At the DFT-PBE level, NbW2CN2 (space group P3m1) (pressure: 8 GPa) shows a near-Fermi-level density of states (DOS, window half-width ≈ 0.4 eV) of 0.515 states/eV per atom.
According to WC, LiCuTi4S8 (space group F-43m) (+2% uniaxial deformation along [111]) (remark: doubtful) has a near-Fermi-level density of states (DOS, window half-width ≈ 0.4 eV) of 0.491 states/eV per atom.
According to WC, CoAl3 (space group P4_2/mnm) has a near-Fermi-level density of states (DOS, window half-width ≈ 0.4 eV) of 0.315 states/eV per atom.
According to DFT-PBE, La3Ni4Si4 (space group Immm) (under biaxial strain of -0.5% in the (001) plane) has a near-Fermi-level density of states (DOS, window half-width ≈ 0.4 eV) of 0.785 states/eV per atom.